Simulation summary

r2SCAN+rVV10 gives Y4CdTe3 [Pm-3m] a magnetic moment per atom of 0.00 Bohr magnetons per atom.
HSE06 hybrid DFT predicts that Hg2SbF7 [C2/m] has a calculated energy gap of 2.53 eV.
r2SCAN, of the electrons alone gives MoB2O6 [Cm] an optical birefringence of 0.168 and a refractive index of 1.825.
PBEsol, Reuss's bound at 300 K predicts that Sm2O2(CN2) [P-3m1] has a PBEsol Reuss bulk modulus KR at 300 K of 118 GPa.
r2SCAN meta-GGA predicts that DyOsB2 [Pnma] (remark: 4f moments left out) has a magnetic moment per atom of 0.00 Bohr magnetons per atom.
DFT (PBEsol) gives LuPtSi [P-6m2] (wavelength: 633, thickness: 10) a difference in reflectivity between polarization directions at a wavelength of 633 nm of 15 points.
r2SCAN+rVV10 predicts that SnCl3 [P312] has a mass per unit volume of 3.46 g/cm³, an energy relative to the most stable decomposition products of 21 meV/atom and a cohesive energy (E_coh) of 3.03 eV/atom.
r2SCAN meta-GGA predicts that ZnRe2O8 [P-3m1] has a mass per unit volume of 5.24 g/cm³, an energy relative to the most stable decomposition products of -107 meV/atom and a cohesive energy (E_coh) of 5.32 eV/atom. In experiments on ZnRe2O8 (phase not stated), the density is 5.46 g/cm³.
r2SCAN meta-GGA gives CaSnAs [P4/nmm] a ΔHf of -0.64 eV/atom.
DFT (PBEsol) gives ScAl2Si2 [P-3m1] a volume per atom of 18.1 Å3/atom.
r2SCAN+rVV10 predicts that Cs2AuCl4 [Cmmm] has a volume per atom of 32.9 Å3/atom.
G0W0@r2SCAN predicts that RbBa2AgO4 [I4/mmm] has a calculated direct–fundamental quasiparticle gap difference (G₀W₀, electron–hole interaction neglected) of 0.00 eV.
r2SCAN+rVV10, from the optical spectrum predicts that CaPtN [P4/mmm] has an ωp,intra of 5.75 eV.
r2SCAN meta-GGA gives KMgSb [P4/nmm] (remark: without LO-TO splitting) an ω_max(Γ) of 269 cm-1.
r2SCAN meta-GGA predicts that CsHBr2 [R-3m] has a ΔHf of -1.14 eV/atom.
r2SCAN+rVV10, averaged at 300 K gives AgBr [Cmcm] a mean hole effective mass mh* of 0.87 m_e. As measured, AgBr (Fm-3m) has a hole mass of 0.79 m_e (single crystal, polaron mass; one of two values from band anisotropy, cyclotron resonance).